Simulation summary

DFT (PBEsol) gives Cs$_{3}$Ag$_{2}$Cl$_{3}$IBr (space group I-4m2, No. 119) (remark: doubtful: the cell and its end members may not have kept one structure) a ΔE$_{mix}$ vs. I4/mmm Cs$_{3}$Ag$_{2}$Cl$_{3}$Br$_{2}$ and I4/mmm Cs$_{3}$Ag$_{2}$Cl$_{3}$I$_{2}$ of -2.246 meV atom⁻¹.